First-principles data

## polar orthorhombic ZrO2 containing Ce on 12.5% of the cation sites in a planar arrangement, adjacent cation planes normal to the b axis being filled in turn, stress-free, Zr28Ce4O64 cell, single domain, axis 1 the long one and 3 along the polarization as counted from fluorite
r²SCAN results
remark: not checked against measurements
piezoelectric constant d33: -2.9 pm/V
piezoelectric constant d31: -3.4 pm/V
piezoelectric constant d32: -2.3 pm/V
piezoelectric constant d15: -3.1 pm/V
piezoelectric constant d24: 9.6 pm/V
piezoelectric constant d33,f of a clamped film (along c): -4.63 pm/V

## B-substituted wurtzite GaN (20.8% cation-site substitution), stress-free, one quasi-random Ga38B10N48 cell, single domain
DFT-LDA results
remark: the same calculation in r2SCAN+rVV10 missed its lab check; functionals disagree widely
piezoelectric constant d33: -1.7 pm/V
piezoelectric constant d33,f of a clamped film (along c): -1.94 pm/V

## ZnO (wurtzite), Li content 16.7% and In content 16.7% of cation sites, stress-free, one quasi-random Zn32Li8In8O48 cell, single domain
HSE results
remark: the same calculation in r2SCAN+rVV10 missed its lab check
piezoelectric constant d33: 27.0 pm/V
piezoelectric constant d31: -11.5 pm/V
piezoelectric constant d15: -11.3 pm/V
piezoelectric constant d33,f of a clamped film (along c): 12.60 pm/V

## ZrO2 in the polar orthorhombic Pca2_1 structure doped with Si at 3.12% of cation sites and containing uncompensated O vacancies at 1.56% of O sites, stress-free, one quasi-random Zr31SiO63 cell, single domain, axis 1 the long one and 3 along the polarization as counted from fluorite
GGA-PBEsol results
remark: not checked against measurements
piezoelectric constant d33: -3.5 pm/V
piezoelectric constant d31: -1.9 pm/V
piezoelectric constant d32: -2.2 pm/V
piezoelectric constant d15: -3.3 pm/V
piezoelectric constant d24: 12.3 pm/V
piezoelectric constant d33,f of a clamped film (along c): -4.89 pm/V

## Ca-substituted wurtzite ZnO (25% cation-site substitution), stress-free, one quasi-random Zn36Ca12O48 cell, single domain
r2SCAN+rVV10 results
remark: this method missed its lab check
piezoelectric constant d33: 35.6 pm/V
piezoelectric constant d31: -14.8 pm/V
piezoelectric constant d15: -13.0 pm/V
piezoelectric constant d33,f of a clamped film (along c): 13.42 pm/V

## polar orthorhombic (Pca21) ZrO2 with Ba on 6.25% of the cation sites and W on 6.25% of the cation sites, stress-free, one quasi-random Zr28Ba2W2O64 cell, single domain, axis 1 the long one and 3 along the polarization as counted from fluorite
r2SCAN+rVV10 results
remark: not checked against measurements; uncertain, as one strain is very soft; functionals disagree widely
piezoelectric constant d33: -11.0 pm/V

## wurtzite-structure GaN with an overall cation-site Sc fraction of 16.7% and the dopants filling adjacent cation layers along c in turn, stress-free, Ga40Sc8N48 cell, single domain
GGA-PBEsol results
remark: the same calculation in r2SCAN+rVV10 missed its lab check
piezoelectric constant d33: 3.7 pm/V
piezoelectric constant d31: -1.8 pm/V
piezoelectric constant d15: -4.8 pm/V
piezoelectric constant d33,f of a clamped film (along c): 2.57 pm/V

## wurtzite-type Al0.67Sc0.33N substituted with zinc on 6.25% of the cation sites and compensating nitrogen vacancies on 2.08% of the nitrogen sites, stress-free, one quasi-random Al29Sc16Zn3N47 cell, single domain
GGA-PBEsol results
remark: the same calculation in r2SCAN+rVV10 missed its lab check
piezoelectric constant d33: 30.5 pm/V
piezoelectric constant d31: -10.9 pm/V
piezoelectric constant d15: -3.1 pm/V
piezoelectric constant d33,f of a clamped film (along c): 15.21 pm/V